Calculations on tetragonal Mn2La4Ca2ON (#139) with PET-OMat-S (machine-learned potential) yield a second-order elastic constant C44 of 36.85 GPa, a Poisson's ratio ν_H in the Hill approximation of 0.267, a polycrystalline longitudinal sound velocity of 4.276 km s⁻¹, a transverse sound velocity v_t of the polycrystalline aggregate of 2.410 km s⁻¹ and a Debye temperature derived from elastic moduli of 270.1 K.